Computed values

Compound & Symmetry & Case & Method & Remark & Result \\
\hline
Ga$_{2}$MnO$_{6}$Sr & C2/c & compare: mixture & BEEF-vdW & - & energy of formation ΔE$_{f}$ at the BEEF-vdW level -2.088 eV/atom; BEEF-vdW ensemble standard deviation of the formation energy 0.222 eV/atom; ensemble uncertainty of the reaction energy for formation from the competing phases 20 meV/atom; fraction of the ensemble in which it is lower in energy than the mixture of competing phases 43 % \\
O$_{18}$Sc$_{6}$Sr$_{7}$Zr & R-3 & compare: mixture & BEEF-vdW & - & energy of formation ΔE$_{f}$ at the BEEF-vdW level -3.242 eV/atom; BEEF-vdW ensemble standard deviation of the formation energy 0.328 eV/atom; ensemble uncertainty of the reaction energy for formation from the competing phases 19 meV/atom; fraction of the ensemble in which it is lower in energy than the mixture of competing phases 1 % \\
AlCuMgTe$_{3}$ & C222$_{1}$ & compare: mixture & BEEF-vdW & - & energy of formation ΔE$_{f}$ at the BEEF-vdW level -0.507 eV/atom; BEEF-vdW ensemble standard deviation of the formation energy 0.113 eV/atom; ensemble uncertainty of the reaction energy for formation from the competing phases 3 meV/atom; fraction of the ensemble in which it is lower in energy than the mixture of competing phases 0.00 % \\
Al$_{3}$In$_{2}$MnO$_{12}$Sc$_{2}$ & P-6m2 & compare: mixture & BEEF-vdW & - & energy of formation ΔE$_{f}$ at the BEEF-vdW level -2.620 eV/atom; BEEF-vdW ensemble standard deviation of the formation energy 0.313 eV/atom; ensemble uncertainty of the reaction energy for formation from the competing phases 13 meV/atom; fraction of the ensemble in which it is lower in energy than the mixture of competing phases 1 % \\
S$_{6}$Sn & P-1 & compare: mixture & BEEF-vdW & relaxed again to a c axis 8% longer than its try's & energy of formation ΔE$_{f}$ at the BEEF-vdW level -0.148 eV/atom; BEEF-vdW ensemble standard deviation of the formation energy 0.031 eV/atom; ensemble uncertainty of the reaction energy for formation from the competing phases 6 meV/atom; fraction of the ensemble in which it is lower in energy than the mixture of competing phases 0.00 % \\
MnSi$_{2}$Ta & Pbam & compare: mixture & BEEF-vdW & - & energy of formation ΔE$_{f}$ at the BEEF-vdW level -0.491 eV/atom; BEEF-vdW ensemble standard deviation of the formation energy 0.216 eV/atom; ensemble uncertainty of the reaction energy for formation from the competing phases 42 meV/atom; fraction of the ensemble in which it is lower in energy than the mixture of competing phases 69 % \\
AlK$_{3}$O$_{17}$Si$_{2}$Ta$_{4}$ & C2/m & compare: mixture & BEEF-vdW & - & energy of formation ΔE$_{f}$ at the BEEF-vdW level -2.683 eV/atom; BEEF-vdW ensemble standard deviation of the formation energy 0.279 eV/atom; ensemble uncertainty of the reaction energy for formation from the competing phases 27 meV/atom; fraction of the ensemble in which it is lower in energy than the mixture of competing phases 0.00 % \\
BCr$_{5}$ & Cmcm & compare: mixture & BEEF-vdW & - & energy of formation ΔE$_{f}$ at the BEEF-vdW level -0.146 eV/atom; BEEF-vdW ensemble standard deviation of the formation energy 0.046 eV/atom; ensemble uncertainty of the reaction energy for formation from the competing phases 10 meV/atom; fraction of the ensemble in which it is lower in energy than the mixture of competing phases 0.00 % \\
BHf$_{2}$ & C2/m & compare: mixture & BEEF-vdW & - & energy of formation ΔE$_{f}$ at the BEEF-vdW level -0.473 eV/atom; BEEF-vdW ensemble standard deviation of the formation energy 0.063 eV/atom; ensemble uncertainty of the reaction energy for formation from the competing phases 14 meV/atom; fraction of the ensemble in which it is lower in energy than the mixture of competing phases 1 % \\
Al$_{3}$LaRhSi$_{2}$Y$_{2}$ & Amm2 & compare: mixture & BEEF-vdW & - & energy of formation ΔE$_{f}$ at the BEEF-vdW level -0.789 eV/atom; BEEF-vdW ensemble standard deviation of the formation energy 0.084 eV/atom; ensemble uncertainty of the reaction energy for formation from the competing phases 11 meV/atom; fraction of the ensemble in which it is lower in energy than the mixture of competing phases 5 % \\
Ca$_{3}$S$_{5}$Zn$_{2}$ & Pnma & compare: mixture & BEEF-vdW & - & energy of formation ΔE$_{f}$ at the BEEF-vdW level -1.638 eV/atom; BEEF-vdW ensemble standard deviation of the formation energy 0.176 eV/atom; ensemble uncertainty of the reaction energy for formation from the competing phases 11 meV/atom; fraction of the ensemble in which it is lower in energy than the mixture of competing phases 0.00 % \\
AlBaNiSi$_{2}$ & R-3m & compare: mixture & BEEF-vdW & - & energy of formation ΔE$_{f}$ at the BEEF-vdW level -0.471 eV/atom; BEEF-vdW ensemble standard deviation of the formation energy 0.068 eV/atom; ensemble uncertainty of the reaction energy for formation from the competing phases 34 meV/atom; fraction of the ensemble in which it is lower in energy than the mixture of competing phases 42 % \\
Al$_{4}$Ge$_{3}$ & C222$_{1}$ & compare: elements & BEEF-vdW & - & energy of formation ΔE$_{f}$ at the BEEF-vdW level 0.083 eV/atom; BEEF-vdW ensemble standard deviation of the formation energy 0.150 eV/atom \\
S$_{5}$Sc$_{2}$Zr$_{3}$ & P-6m2 & compare: mixture & BEEF-vdW & - & energy of formation ΔE$_{f}$ at the BEEF-vdW level -1.686 eV/atom; BEEF-vdW ensemble standard deviation of the formation energy 0.159 eV/atom; ensemble uncertainty of the reaction energy for formation from the competing phases 6 meV/atom; fraction of the ensemble in which it is lower in energy than the mixture of competing phases 0.00 % \\
AlNi$_{6}$V & P4/mmm & compare: mixture & BEEF-vdW & - & energy of formation ΔE$_{f}$ at the BEEF-vdW level -0.354 eV/atom; BEEF-vdW ensemble standard deviation of the formation energy 0.030 eV/atom; ensemble uncertainty of the reaction energy for formation from the competing phases 1 meV/atom; fraction of the ensemble in which it is lower in energy than the mixture of competing phases 100 % \\
molybdenum(II) oxide (MoO) & I4$_{1}$32 & compare: mixture & BEEF-vdW & - & energy of formation ΔE$_{f}$ at the BEEF-vdW level -1.344 eV/atom; BEEF-vdW ensemble standard deviation of the formation energy 0.197 eV/atom; ensemble uncertainty of the reaction energy for formation from the competing phases 46 meV/atom; fraction of the ensemble in which it is lower in energy than the mixture of competing phases 7 % \\